At the PBEsol+SOC level, Co₆W (space group #139) shows a maximum atom-resolved spin moment of 1.668 Bohr magnetons and a maximum absolute site-resolved orbital moment m_orb of 0.070 Bohr magnetons.
At the HSE06 level, Pd₂PuSi₂ (space group #139) (+1.6% biaxial strain in the (110) plane) (remark: doubtful: the result may have an error that comes from the set-up or the analysis) shows a maximum atom-resolved spin moment of 4.814 Bohr magnetons.
At the r2SCAN level, MoNa₃O₄ (space group #121) shows a maximum atom-resolved spin moment of 0.665 Bohr magnetons.
According to r2SCAN, NiAgI₄ (space group #5) (+1.5% shear strain between [010] and [100]) has a maximum atom-resolved spin moment of 1.385 Bohr magnetons.
According to mBEEF, FeBa₂F₆ (space group #139) has a maximum atom-resolved spin moment of 3.709 Bohr magnetons. Experimentally, FeBa2F6 (I4/mmm) has an ordered moment of 3.46 μB (for Fe, 4.2 K).
At the r2SCAN level, AcFeO6I (space group P312) shows a maximum atom-resolved spin moment of 3.958 Bohr magnetons.
According to PBEsol, PtFe₃Si₄ (space group #146) has a maximum atom-resolved spin moment of 0.720 Bohr magnetons.
At the PBEsol level, Cu₃Fe₄YO₁₂ (space group #204) (spins up-up-down-down) (remark: doubtful) shows a maximum atom-resolved spin moment of 1.402 Bohr magnetons.